First-principles data

| compound | case | method | remark | result |
|---|---|---|---|---|
| Si–O bond cleavage in Si(OH)3-OH by H2O in the aqueous phase | associative pathway in pure water, 2 extra explicit H2O | PBE0-D3(BJ)/SMD//B3LYP-D4 | this method missed its lab check | Gibbs energy barrier at 25 °C (largest rise from the reactants or any minimum reached first) 91.2 kJ/mol; log10 of the Eyring rate per bond in s⁻¹ (25 °C, in pure water) -3.2 |
| attack by two HF(aq) on the SiN_x model cluster Si(NH2)2(OH)-NH2 with rupture of the Si–N bond | associative mechanism, 3 additional explicit waters, preformed etchant complex at 1 mol/L | LC-ωPBE-D3(BJ)/SMD//B3LYP-D4 | this method missed its lab check; ωB97M-V's Si-N barriers are far below those from measured etch rates | Gibbs energy barrier at 25 °C (largest rise from the reactants or any minimum reached first) 51.9 kJ/mol; log10 of the Eyring rate per bond in s⁻¹ (25 °C, 1 mol/L of preassociated etchant) 3.7 |
| neutral hydrolysis in water of the Y–O bond in the Y silicate cluster model Y(OH)2(H2O)–OSi(OH)3 | 3 extra explicit H2O, pure water, hydrolysis reaction | ωB97M-V/C-PCM//B3LYP-D4 | this method missed its lab check; the metal has fewer neighbors than in many solids, so may react far more easily than its film; the metal may hold too few waters; ωB97M-V's barriers on metals are below measured ones; forms with a further bridge, which can be much lower, were left out | Gibbs energy barrier at 25 °C (largest rise from the reactants or any minimum reached first) 37.4 kJ/mol; log10 of the Eyring rate per bond in s⁻¹ (25 °C, in pure water) 6.2 |
| wet-etch step cleaving the Ge-H bond of Ge(GeH3)3-H (Ge cluster model) with OH⁻ and N(CH3)4⁺ in water | microsolvated by 3 additional H2O, c(preassociated etchant) = 1 mol/L, direct path without an adduct | ωB97M-V/C-PCM//B3LYP-D4 | this method missed its lab check; ωB97M-V's barriers for Ge and SiGe are far above those from measured etch rates | Gibbs energy barrier at 25 °C (largest rise from the reactants or any minimum reached first) 120.5 kJ/mol; log10 of the Eyring rate per bond in s⁻¹ (25 °C, 1 mol/L of preassociated etchant) -8.3 |
| the aqueous cleavage of the Si-O bond of Si(OH)3-OGe(OH)3 (a cluster model of SiGe's oxide) by two HF | 3 further explicit waters, etchant at 1 mol/L, its parts already together, associative path | LC-ωPBE-D3(BJ)/SMD//B3LYP-D4 | this method missed its lab check; a lower path may exist | Gibbs energy barrier at 25 °C (largest rise from the reactants or any minimum reached first) 56.5 kJ/mol; log10 of the Eyring rate per bond in s⁻¹ (25 °C, 1 mol/L of preassociated etchant) 2.9 |
| the aqueous cleavage of the Si-C bond of Si(OH)F2-CH2SiH3 (a cluster model of SiC or SiCO) by OH⁻ with N(CH3)4⁺ | 3 further explicit waters, etchant at 1 mol/L, its parts already together, associative path | ωB97M-V/SMD//B3LYP-D4 | this method missed its lab check | Gibbs energy barrier at 25 °C (largest rise from the reactants or any minimum reached first) 126.8 kJ/mol; log10 of the Eyring rate per bond in s⁻¹ (25 °C, 1 mol/L of preassociated etchant) -9.4 |
| aqueous Si–Si bond cleavage in SiH(SiH3)F-SiH3 (a cluster model of silicon) by H2O with the assistance of H3PO4 | 1 M etchant, 3 more waters treated explicitly, associative channel, distinct from the lowest-lying path found | LC-ωPBE-D3(BJ)/SMD//B3LYP-D4 | this method missed its lab check | Gibbs energy barrier at 25 °C (largest rise from the reactants or any minimum reached first) 119.0 kJ/mol |
| F⁻-mediated splitting of Ti(OH)3-OTi(OH)3 (TiO2 model cluster) at its Ti–O bond under aqueous conditions | without additional explicit water molecules, etchant 1 mol L⁻¹, route in which the metal binds the incoming group first | r2SCAN-D4/SMD//B3LYP-D4 | this method missed its lab check; the metal has fewer neighbors than in many solids, so may react far more easily than its film; the metal may hold too few waters; with so few waters the barrier may be far off; ωB97M-V's barriers on metals are below measured ones; forms with a further bridge, which can be much lower, were left out | Gibbs energy barrier at 25 °C (largest rise from the reactants or any minimum reached first) 46.5 kJ/mol; log10 of the Eyring rate per bond in s⁻¹ (25 °C, 1 mol/L of etchant) 4.6 |
| wet OH⁻ etch of the Si-C bond in SiF3-CH=CH2 (cluster model of low-k film, as-made or plasma-exposed) | 1 M etchant, 3 more waters treated explicitly, associative channel, distinct from the lowest-lying path found | LC-ωPBE-D3(BJ)/SMD//B3LYP-D4 | this method missed its lab check; rough, as a constrained structure stands in for a saddle | Gibbs energy barrier at 25 °C (largest rise from the reactants or any minimum reached first) 130.1 kJ/mol |
| aqueous cleavage of the Si-O bond of Si(OSiH3)2(O⁻)-OSiH3 (a cluster model of SiO2 in an alkali) by HF with H3O⁺ | associative mechanism, 3 additional explicit waters, preformed etchant complex at 1 mol/L | r2SCAN-D4/SMD//B3LYP-D4 | this method missed its lab check | Gibbs energy barrier at 25 °C (largest rise from the reactants or any minimum reached first) 38.2 kJ/mol; log10 of the Eyring rate per bond in s⁻¹ (25 °C, 1 mol/L of preassociated etchant) 6.1 |
| the aqueous cleavage of the Si-H bond of Si(OH)3-H by water (helped by NH3) | 3 further explicit waters, etchant at 1 mol/L, an alternative to the lowest path found, associative path | DLPNO-CCSD(T)/CBS//B3LYP-D4 plus ωB97M-V/SMD solvation | this method missed its lab check | Gibbs energy barrier at 25 °C (largest rise from the reactants or any minimum reached first) 93.7 kJ/mol |
| breaking of the Si-N bond of Si(OSiH3)3-NHSiH3 by a pair of HF in water (silicon oxynitride cluster model) | associative mechanism, 3 additional explicit waters, preformed etchant complex at 1 mol/L | PBE0-D3(BJ)/SMD//B3LYP-D4 | this method missed its lab check; ωB97M-V's Si-N barriers are far below those from measured etch rates | Gibbs energy barrier at 25 °C (largest rise from the reactants or any minimum reached first) 56.6 kJ/mol; log10 of the Eyring rate per bond in s⁻¹ (25 °C, 1 mol/L of preassociated etchant) 2.9 |